Calculated properties

compound	symmetry	system	functional	remark	result
bilayer-stepped 4H-SiC(000-1), otherwise H-saturated	-	reaction C2H2(g) → C2H2* (addition to dangling bonds; one C atom bonds to each site) at two neighbouring atoms of a step's edge (bare Si and bare Si), 2.62 nm² surface cell	RPBE//r²SCAN+rVV10	r2SCAN+rVV10 missed its lab check on barriers; a spin crossing wasn't calculated; a structure isn't fully relaxed; its electronic state is in doubt	kinetic barrier, largest minimum-to-TS energy rise 0.13 eV
zinc blende SiGe	F-43m	Pd on the Si site, an ordered alloy, charge -1, spin 1/2, about C1 symmetry, nucleus: Ge with 3 Si at 2.38 to 2.41 Å and 1 Pd at 2.42 Å, 2.42 Å from the atom with the most spin	PBEsol on HSE06 geometries	not the lowest state that a search found; the ground state is unsure; sensitive to the k-mesh; rough, as it's sensitive to the k-mesh; the isotropic part lacks core polarization	isotropic ⁷³Ge hyperfine constant -33.8 MHz; ⁷³Ge dipolar hyperfine constant T (A∥ = a_iso + 2T) -4.66 MHz
Ge-I	-	complex of a substitutional Al atom and H at an interstitial site, experimental lattice parameters, charge state 0, Cs symmetry	PBEsol	the cell may be too small	bond length r(H–Ge) at the defect centre (64-site cell, one-point Brillouin-zone sampling) 1.633 Å; bond length r(Al–H) at the defect centre (64-site cell, one-point Brillouin-zone sampling) 1.716 Å
NbSi2	P6222	P trapped at a vacancy of Si	PBEsol on rescaled r²SCAN geometries	not checked against measurements	log10 of the vacancy concentration per host atom required to trap 50% of the P at 100 °C -80.1; log10 of the vacancy concentration per host atom required to trap 50% of the P at 400 °C -44.8; log10 of the vacancy concentration per host atom required to trap 50% of the P at 800 °C -28.4
amorphous Al2O3 with 7.2 OH per nm²	-	Si atom (in SiH3; bonded to 3 H, and to O of the surface) of the adsorbed product of the step O-H* + SiH3(NiPr2) → O-SiH3* + HNiPr2, coverage 0.90 per nm²	r²SCAN on r²SCAN+rVV10 geometries	one small patch, and a learned potential made the glass; the surface is metastable, as it has a lower form; the product may have lower forms	ground-state partial charge on Si from Bader analysis 2.79 e; final-state Bader charge of Si, including the core-hole charge 2.18 e; adsorbate Bader electron gain in the core-hole state (overstates charge transfer) 0.28
Sn diffusion along the coincidence interface of Cu(111) with Ru(0001)	-	matched at 13:12 surface cells, rotated by 16.1°, Ru strained by -2.7% and -2.7%	PBEsol	the same calculation in r2SCAN missed its lab check; an idealized interface	total activation energy for diffusion along [-101] 1.57 eV; total activation energy for diffusion along [1-21] 1.57 eV; activation energy in the easiest direction minus the bulk value -0.21 eV; activation energy in the easiest direction minus the bulk value, plus the segregation energy -0.63 eV
reaction RhCp(CO)2(g) + 1/2 CH3OH(g) → Rh(s) + CpH(g) + 1/2 HCHO(g) + 2 CO(g)	-	-	ωB97M-V with measured sublimation enthalpies	this method missed its lab check	enthalpy of reaction at 298 K 0.76 eV
the gas-phase oxidative addition MoI4 + HI → MoHI5	-	-	ωB97M-V//ωB97X-D3(BJ)	this method missed its lab check on transition metals' reaction enthalpies	enthalpy of reaction at 298 K 120.3 kJ/mol; ΔrG(100 °C, 1 bar) 175.5 kJ/mol; ΔrG(200 °C, 1 bar) 190.4 kJ/mol; ΔrG(300 °C, 1 bar) 205.2 kJ/mol; ΔrG(400 °C, 1 bar) 219.8 kJ/mol
8-formula-unit perovskite BaZrO3 cell containing 1 Al in place of Zr and 1 H on interstitial sites	-	lowest-energy configuration found, zero stress, space group Pm, pseudocubic axes a ≤ b ≤ c, single-domain response at 0 K and constant strain	r²SCAN+rVV10 with PBEsol's Born charges and ε∞	this method missed its lab check; functionals disagree on whether it's polar; its symmetry isn't settled	orientationally averaged static dielectric constant 42.3; total (electronic + ionic) dielectric constant along a 40.2; static relative permittivity along the b axis 43.7; static relative permittivity along the c axis 43.0
amorphous Ga-Zn oxide (Ga:Zn = 1:2)	-	Zn atom (bonded to 3 O and 1 H; to 4 O without the defect; 1.66 Å from the defect) at an O vacancy holding one H (charge +1; as H on metal; the missing O was bonded to 1 Ga and 3 Zn; nearest metals Zn at 1.8 Å, Zn at 1.9 Å, Zn at 2.8 Å, Ga at 3.0 Å and Zn at 3.2 Å)	r2SCAN	such values missed their lab check; a learned potential made the glass; includes a lasting rearrangement of the glass	⁶⁷Zn C_Q 25.3 MHz; EFG asymmetry parameter η 0.68
surface reaction Si2H6(ad) → SiH3SiH2(ad) + H(ad) on the Si termination of tetragonal WSi2(112) in the presence of preadsorbed Si (14.5 atoms per nm²)	-	surface cell area 1.24 nm²	RPBE//rev-vdW-DF2	the surface itself rearranges; the layer rearranges into a lower form than its reference; an adsorbed state may be short-lived; the search may have missed a lower arrangement of the layer	activation energy (Ea) relative to the adsorbed reactant state 0.49 eV
the reaction AlCl3* → AlCl2* + Cl* on Al/Ru-terminated RuAl(110)	-	-	optB88-vdW//rev-vdW-DF2	this method puts whole depositions too far uphill	ΔrE for separately adsorbed species 0.06 eV
VSi2	P6222	freestanding (0001) thin film (t = 2.32 nm), conduction along [10-10] at 300 K, 11 atomic planes thick	PBEsol on rescaled r²SCAN geometries	not checked against measurements	width-normalized ballistic conductance 10.9 G₀/nm; Sharvin conductance per unit cross section GSh/A 0.363 ×10¹⁵ S/m²; bulk-normalized ballistic conductance per area 0.856; electrical conductivity normalized to the bulk value for the same constant relaxation time 0.782; majority-spin fraction of the ballistic conductance 49 %
sinoite (Si2N2O)	-	complex of Al on the Si site and B on the Si site, charge -1, spin 1/2, about C1 symmetry, nucleus: Si with 1 O at 1.61 Å and 3 N at 1.74 Å, 4.0 Å from the atom with the most spin	DD-PBE0 on HSE06 geometries	the isotropic part lacks core polarization	isotropic hyperfine interaction with the ²⁹Si nucleus -5.05 MHz; silicon-29 dipolar hyperfine coupling constant (A∥ − A_iso)/2 -0.92 MHz
H-terminated GaP(001)-(2×2)	-	reaction Ga(CH3)3(g) + H* → Ga(CH3)2* + CH4(g) (exchange with a surface group; the molecule's C atom bonds to the surface group's H atom, and the rest of the molecule stays on the surface) at a surface P atom, one hydrogen bonded to each dimer, in-plane cell area 1.18 nm²	transition-state theory on HSE06-D3(BJ)//r²SCAN+rVV10	not checked against measurements	log10 of the reaction rate per free site in s⁻¹ from the gas at 1 Torr and 400 °C 0.3; log10 of the reaction rate per free site in s⁻¹ from the gas at 1 Torr and 550 °C 0.3; log10 of the reaction rate per free site in s⁻¹ from the gas at 1 Torr and 700 °C 0.3; log10[k(400 °C)/s⁻¹], starting from the adsorbed state 5.6; log10[k(550 °C)/s⁻¹], starting from the adsorbed state 6.8; log10[k(700 °C)/s⁻¹], starting from the adsorbed state 7.7
gaseous ReOF4	-	name: tetrafluorooxorhenium	binary-encounter-Bethe (BEB) theory on G0W0 levels//ωB97X-D3(BJ)	not checked against measurements	100 eV total electron ionisation (EI) cross-section 10.1 Å²; 200 eV total electron ionisation (EI) cross-section 9.34 Å²; 500 eV total electron ionisation (EI) cross-section 6.19 Å²; 1000 eV total electron ionisation (EI) cross-section 3.94 Å²